HSE06 ΔSCF on r2SCAN+rVV10 geometries run on OH-terminated m-ZrO2(-111) (4.5 bridging OH nm⁻²), surface O atom (bonded to H and Zr, and to Si of the adsorbate; 0.9 Å above the adsorbate-free surface's top heavy atom) beside intact adsorbed Si(nPr)Cl3, surface coverage 0.75 nm⁻² (remark: its lab check passed, but had no case like this; partly dissociated, with a bond stretched by over 18%; at best metastable, as a reacted form is lower; a bond of the surface opens) finished: O 1s binding energy (referenced to the vacuum level of the adsorbate-free surface, calibrated to one measured line) = 537.20 eV, O 1s CLS relative to the substrate component = 2.56 eV
r2SCAN ΔSCF on r2SCAN+rVV10 geometries run on hydroxylated anatase TiO2(001), with 4.7 terminal OH per nm², surface O atom (bonded to Ti, and to Ti of the adsorbate; 0.1 Å above the adsorbate-free surface's top heavy atom) beside the adsorbed product of the step O-TiF3* + H2O → O-TiF2(OH)* + HF (earlier: TiF4 binds at O-H and loses F as HF), coverage 0.78 per nm² (remark: its lab check passed, but had no case like this; the real surface's full reconstruction is left out; the product may have lower forms) finished: O 1s binding energy (referenced to the vacuum level of the adsorbate-free surface, calibrated to one measured line) = 535.82 eV, O 1s CLS relative to the substrate component = 0.17 eV, initial-state part of BE(O 1s) − BE(substrate O 1s) = -0.21 eV, screening component of the substrate-referenced oxygen 1s binding-energy shift = 0.38 eV
HSE06 ΔSCF on r2SCAN+rVV10 geometries run on bare a-Al2O3 surface, surface O atom (bonded to 2 Al, and to B of the adsorbate; 0.3 Å below the adsorbate-free surface's top heavy atom) beside intact adsorbed BCl3, surface coverage 0.90 nm⁻² (remark: its lab check passed, but had no case like this; one small patch, and a learned potential made the glass; at best metastable, as a reacted form is lower; a bond of the surface opens) finished: O 1s binding energy (referenced to the vacuum level of the adsorbate-free surface, calibrated to one measured line) = 538.09 eV, O 1s CLS relative to the substrate component = 1.27 eV
HSE06 ΔSCF on r2SCAN+rVV10 geometries run on clean monoclinic HfO2(001) slab, surface O atom (bonded to 3 Hf; 2.7 Å below the adsorbate-free surface's top heavy atom; one of 2 alike) beside intact adsorbed CHF3, surface coverage 0.95 nm⁻² (remark: its lab check passed, but had no case like this; the surface is metastable, as it has a lower form; a bond of the surface opens) finished: O 1s binding energy (referenced to the vacuum level of the adsorbate-free surface, calibrated to one measured line) = 535.96 eV, O 1s CLS relative to the substrate component = -0.08 eV
r2SCAN ΔSCF on r2SCAN+rVV10 geometries run on La2O3(0001) (hexagonal, hydroxylated, 10.0 OH/nm²), O atom (in HO2; bonded to H and O, and to La of the surface; donating an H bond to O) of the adsorbed product of the step OH* + H2O2 → OOH* + H2O, surface coverage 0.83 nm⁻² (remark: its lab check passed, but had no case like this; one of several forms of this termination; the surface is metastable, as it has a lower form; the product may have lower forms; a little less sure, as it converged slowly) finished: O 1s binding energy (referenced to the vacuum level of the adsorbate-free surface, calibrated to one measured line) = 536.39 eV
PBEsol ΔSCF on r2SCAN+rVV10 geometries run on α-cristobalite SiO2(101) surface with 2.4 OSi(CH3)3 and 2.4 OH groups per nm², O atom (in a molecule with no bond to the surface; bonded to C and Hf) of intact adsorbed Hf(MeCp)2Me(OMe), surface coverage 0.61 nm⁻² (remark: its lab check passed, but had no case like this; one of several forms of this termination) finished: O 1s binding energy (referenced to the vacuum level of the adsorbate-free surface, calibrated to one measured line) = 535.61 eV, O 1s CLS relative to the substrate component = -1.61 eV
RPBE ΔSCF on r2SCAN+rVV10 geometries run on clean Pd(111), O atom (in CO; bonded to C) of reacted W(CO)6 (split into C5O5W (on Pd) and CO (on Pd)), surface coverage 0.95 nm⁻² (remark: its lab check passed, but had no case like this; other products may be lower) finished: E_B(O 1s) (E_F = 0, calibrated to one experimental line) = 530.69 eV
PBEsol ΔSCF on r2SCAN+rVV10 geometries run on pristine (010) facet of β-phase Ga2O3, surface O atom (bonded to Ga, and to Mo of the adsorbate; 1.0 Å above the adsorbate-free surface's top heavy atom) beside reacted MoF6 (split into F4Mo (on Ga and O) and 2 × F (on Ga)), surface coverage 0.73 nm⁻² (remark: its lab check passed, but had no case like this; the surface is metastable, as it has a lower form; other products may be lower; less sure, as electrons probably drifted into a level that the hole pulls down) finished: O 1s binding energy (referenced to the vacuum level of the adsorbate-free surface, calibrated to one measured line) = 538.21 eV, O 1s CLS relative to the substrate component = 1.78 eV
PBEsol ΔSCF on r2SCAN+rVV10 geometries run on bare In0.5Ga0.5As (110) substrate, O atom (bonded to Mo, and to Ga of the surface) of intact adsorbed MoO2Cl2, surface coverage 0.69 nm⁻² (remark: its lab check passed, but had no case like this; the alloy is an ordered stand-in; less sure, as electrons probably drifted into a level that the hole pulls down) finished: O 1s binding energy (referenced to the vacuum level of the adsorbate-free surface, calibrated to one measured line) = 535.93 eV
PBEsol ΔSCF on r2SCAN+rVV10 geometries run on a-InGaZnO4 with OH coverage of 6.9 nm⁻², surface O atom (bonded to H and In, and to Al of the adsorbate; 0.7 Å above the adsorbate-free surface's top heavy atom) beside the adsorbed product of the step O-H* + O-AlMeCl* → (O)2AlCl* + CH4 (earlier: AlMe2Cl monomer binds at O-H and loses Me as CH4), surface coverage 0.86 nm⁻² (remark: its lab check passed, but had no case like this; one small patch, and a learned potential made the glass; the surface is metastable, as it has a lower form; the product may have lower forms) finished: O 1s binding energy (referenced to the vacuum level of the adsorbate-free surface, calibrated to one measured line) = 536.73 eV, O 1s CLS relative to the substrate component = 2.08 eV
HSE06 ΔSCF on r2SCAN+rVV10 geometries run on fluorinated wurtzite ZnO(10-10) with 11.9 F per nm², surface O atom (bonded to 4 Zn; 1.6 Å below the adsorbate-free surface's top heavy atom) beside intact adsorbed iPrOH, surface coverage 0.75 nm⁻² (remark: its lab check passed, but had no case like this; the surface is metastable, as it has a lower form; a bond of the surface opens) finished: O 1s binding energy (referenced to the vacuum level of the adsorbate-free surface, calibrated to one measured line) = 537.34 eV, O 1s CLS relative to the substrate component = 0.10 eV
HSE06 ΔSCF on r2SCAN+rVV10 geometries run on hydroxylated (111) surface of bixbyite-type In2O3 with a bridging OH coverage of 3.4 nm⁻², surface O atom (bonded to In, and to Si of the adsorbate; accepting an H bond from O; 0.6 Å above the adsorbate-free surface's top heavy atom) beside reacted SiMe3Cl (split into C3H9Si (on O) and Cl (on In)), surface coverage 0.56 nm⁻² (remark: its lab check passed, but had no case like this; other products may be lower) finished: O 1s binding energy (referenced to the vacuum level of the adsorbate-free surface, calibrated to one measured line) = 534.03 eV, O 1s CLS relative to the substrate component = 0.20 eV
RPBE ΔSCF on r2SCAN+rVV10 geometries run on clean Cu(111), O atom (in C4H10AlO; bonded to C and Al, and to Cu of the surface) of the adsorbed product of the step AlMe2(OiPr) → AlMe(OiPr)* + Me*, surface coverage 1.14 nm⁻² (remark: its lab check passed, but had no case like this; the product may have lower forms) finished: E_B(O 1s) (E_F = 0, calibrated to one experimental line) = 531.05 eV
LAK ΔSCF on r2SCAN geometries run on monoclinic HfO2(010) between Mo(110) electrodes with 5.6 more O per nm², O atom (bonded to 4 Hf at 2.12 to 2.21 Å; 2.6 Å from the defect's centre; 4.2 Å into the monoclinic HfO2(010) from the electrode's outer plane) at N on O's site (4.5 Å into the monoclinic HfO2(010) from the electrode's outer plane) in a stack (remark: atoms' shifts narrowly missed their lab check; one small model of the interface; the oxide's binding energies are probably too high) finished: O 1s core-electron binding energy (CEBE) from the Fermi level, with one-line calibration to experiment = 531.11 eV
RPBE ΔSCF on r2SCAN+rVV10 geometries run on O(2×2)/Ru(0001) surface with hcp-site O at 1/4 ML coverage, surface O atom (bonded to Ru, and to C of the adsorbate; 0.8 Å above the adsorbate-free surface's top heavy atom) beside reacted dicobalt hexacarbonyl tert-butylacetylene (split into C12H9Co2O6 (on O and Ru) and H (on Ru)), surface coverage 0.57 nm⁻² (remark: its lab check passed, but had no case like this; other products may be lower) finished: E_B(O 1s) (E_F = 0, calibrated to one experimental line) = 530.63 eV
r2SCAN ΔSCF on r2SCAN+rVV10 geometries run on (2×1)-reconstructed bare diamond(100) surface with unbuckled dimers, O atom (bonded to C, and to C of the surface; accepting an H bond from O) of intact adsorbed acetylacetone (enol), surface coverage 0.99 nm⁻² (remark: at best metastable, as a reacted form is lower) finished: O 1s binding energy (referenced to the vacuum level of the adsorbate-free surface, calibrated to one measured line) = 537.98 eV